Task: estimate the MACE-MPA-0+D3(BJ) (machine-learned potential) result for Ga2InAsSb2 (Cm, No. 8).
Answer: G_H 22.43 GPa, E_VRH 58.63 GPa, ν_H 0.307, Vickers hardness (empirical model) 3.387 GPa, longitudinal sound velocity v_l (polycrystalline) 3.811 km s⁻¹ and speed of sound (shear waves, polycrystal) 2.012 km s⁻¹

Task: estimate the DFT (PBE) result for SrTe2 (Pa-3, No. 205).
Answer: G_H 6.42 GPa, E_VRH 17.73 GPa, C11 36.50 GPa, C12 18.74 GPa and C44 5.16 GPa

Task: estimate the SevenNet-0 (machine-learned potential) result for ordered NaGa0.5Al0.5O2 (Pc, No. 7).
Answer: G_H 36.25 GPa and E_VRH 93.61 GPa

Q: What does DFT-LDA give for Li2SO3 (Cc, No. 9)?
A: The G_H is 32.92 GPa, the E_VRH is 84.14 GPa, the ν_H is 0.278, the longitudinal sound velocity v_l (polycrystalline) is 6.418 km s⁻¹ and the speed of sound (shear waves, polycrystal) is 3.559 km s⁻¹.